Calculated properties

When Cu_i (q = 0) in rhombohedral ordered Sn0.0625Ge0.875Si0.0625 (space group R3m) (supercell size: 48 atoms, reference: pure elements) is calculated with WC (remark: doubtful: it includes the strain energy of another functional's geometry), the defect formation energy is 1.82 eV.
We ran PET-MAD-S 1.6 (machine-learned potential) on Pd_Mg (q = 0) in orthorhombic MgPd2As (space group Pnma) (supercell size: 32 atoms, reference: pure elements) and found that its defect formation energy is 1.18 eV.
We ran MS2 on v_O (q = 0) (site 1 of 5) in triclinic Li2UMo2O10 (space group P-1) (supercell size: 30 atoms, reference: pure elements) (remark: doubtful: it includes the strain energy of another functional's geometry) and found that its defect formation energy is 4.97 eV.
We ran DFT (PBEsol) on H_i (q = 0) in monoclinic K2RuBr6 (space group C2/m) (supercell size: 36 atoms, reference: pure elements) and found that its defect formation energy is 0.03 eV.
When a neutral Si vacancy (next to 2 Mo, 5 Si and 3 Ta) in TaMo2Si6 (space group C222) (36-atom cell, from the pure elements) is calculated with DFT (PBEsol), the defect formation energy is 2.25 eV.
When a neutral In-on-K antisite in K2NaInAs2 (space group C2/c) (24-atom cell, from the pure elements) is calculated with MS1 (remark: doubtful: it includes the strain energy of another functional's geometry), the defect formation energy is 1.43 eV.
We ran DFT (r2SCAN) on v_Te (q = 0) (4-fold site) in monoclinic RhAgTe4 (space group P2/m) (supercell size: 24 atoms, reference: pure elements) and found that its defect formation energy is 1.67 eV.
When a neutral Au vacancy (next to 9 Au and 1 Cu) in SrAu11Cu (space group P-1) (26-atom cell, from the pure elements) is calculated with DFT (r2SCAN), the defect formation energy is 0.71 eV.